First-principles data

| Compound | Case | Theory | Remark | Shortest bond between an Si atom of the adsorbate and an Si atom of the surface [angstrom] | r_max(Cl–Si), adsorbate-internal bonds [angstrom] |
|---|---|---|---|---|---|
| SiCl3 adsorbate on Si-terminated Mo3Si(110) bearing 11.8 N atoms nm⁻² | surface cell area 1.35 nm² | rev-vdW-DF2 | the surface itself rearranges; the layer rearranges into a lower form than its reference; may include a further rebuilding of the surface | 2.36 | 2.07 |